{"compound": "NaAlS2", "space_group": "R-3m", "method": "RPA@r2SCAN", "heat of formation [eV/atom]": -1.5}
{"compound": "BaSr2CaSe3S", "space_group": "Pm", "method": "DFT-HSE06", "remark": "doubtful: it includes the strain energy of another functional's geometry", "ΔE_mix vs. P2/m BaSr2CaSe4 and P2/m BaSr2CaS4 [meV per atom]": 11.12}
{"compound": "Ni2Ga2Si", "space_group": "P-3m1", "method": "DFT (LDA)", "heat of formation [eV/atom]": -0.5}
{"compound": "Ge5Si3", "space_group": "P-4m2", "method": "DFT-r2SCAN", "length of lattice vector a [Å]": 3.948, "unit-cell parameter c [Å]": 11.15, "ρ [g/cc]": 4.274, "average nearest-neighbor distance [Å]": 2.409}
{"compound": "CuPS3", "space_group": "P42/mnm", "system": "uniaxially strained by +3.6% along [001]", "method": "DFT-PBEsol", "energy difference ΔE with respect to the unstrained lattice [meV per atom]": 4.749, "uniaxial stress (tension positive) [GPa]": 2.164}
{"compound": "SrScAgSe3", "space_group": "Cmcm", "method": "SevenNet-0 (machine-learned potential)", "wavenumber of the lowest-lying optical phonon at the Brillouin zone centre (negative if imaginary) [1/cm]": 36.64}
{"compound": "δ-WN", "space_group": "P-6m2", "method": "DFT-HSE06", "density of states N(E) averaged over approximately E_F ± 0.2 eV [states/eV per atom]": 0.425, "Fermi velocity averaged over the Fermi surface [10⁵ m/s]": 8.491}
{"compound": "HgAl4As4Se", "space_group": "R3m", "method": "DFT-HSE06", "volume [Å^3/atom]": 24}
{"compound": "YAgPb2S4", "space_group": "P2/m", "system": "at the lattice parameters of YAgSn2S4", "method": "DFT-HSE06", "calculated band-gap energy [eV]": 1.6}
{"compound": "Ca2Sc2O5", "space_group": "C2/m", "method": "DFT-PBEsol", "wavenumber of the lowest-lying optical phonon at the Brillouin zone centre (negative if imaginary) [1/cm]": 152.6, "mean high-frequency relative permittivity": 4.264, "orientationally averaged refractive index in the long-wavelength limit": 2.065}
{"compound": "vanadium mononitride", "space_group": "P-62m", "experiment": "VN (rock-salt (B1), Fm-3m): density = 6.13 g/cm³ (theoretical density from lattice constant)", "method": "DFT-r2SCAN", "ρ [g/cc]": 5.868, "average nearest-neighbor distance [Å]": 1.920, "length of lattice vector a [Å]": 4.885, "unit-cell parameter c [Å]": 2.668, "d_avg (V site to first-shell neighbours) [Å]": 1.993}
{"compound": "barium sulfate", "space_group": "I41/amd", "experiment": "BaSO4 (barite, Pnma): size of the birefringence = 0.012 (at 589 nm, approximate value); BaSO4 (orthorhombic): refractive index = 1.637 (single value listed)", "method": "DFT-PBEsol", "wavenumber of the lowest-lying optical phonon at the Brillouin zone centre (negative if imaginary) [1/cm]": 72.98, "mean high-frequency relative permittivity": 2.749, "orientationally averaged refractive index in the long-wavelength limit": 1.658, "birefringence Δn (n_e − n_o)": 0.103}
{"compound": "SrNiSeO6", "space_group": "P312", "method": "HLE16", "direction-averaged hole mass m_h (harmonic mean) [m_e]": 3.716}
{"compound": "Ti3S2Se3Te", "space_group": "P3m1", "method": "rVV10", "wavenumber of the lowest-lying optical phonon at the Brillouin zone centre (negative if imaginary) [1/cm]": 23.08}
{"compound": "BiTeF", "space_group": "P3m1", "system": "uniaxially strained by +1.6% along [11-20]", "method": "HSE06+D3", "remark": "without LO-TO splitting", "highest Γ-point phonon frequency [1/cm]": 173}
{"compound": "SrMgCu2Ge2", "space_group": "P-3m1", "method": "SCAN", "density of states N(E) averaged over approximately E_F ± 0.2 eV [states/eV per atom]": 0.401}